First-principles data

We ran rev-vdW-DF2 on the reaction Ir(EtCp)(CO)2* + O* → Ir(CO)2* + cyclo[C(CH2CH3)(O)CHCHCHCH]* on Ir(111) precovered with 7.4 O per nm² (simulation cell of 1.61 nm² in the surface plane) (remark: the barrier may be too low, as DFT didn't follow the whole path; DFT didn't follow the whole path) and found that its Ir–C distance in the transition state, breaking bond is 2.34 Å, its transition-state C–O distance for the bond being formed is 2.01 Å, its TS imaginary mode frequency with a frozen slab (absolute value) is 273 cm-1, its net atomic Bader charges summed over the adsorbate in the transition state is -0.62 e and its ΔE_ZPE‡ for the forward reaction is -0.07 eV.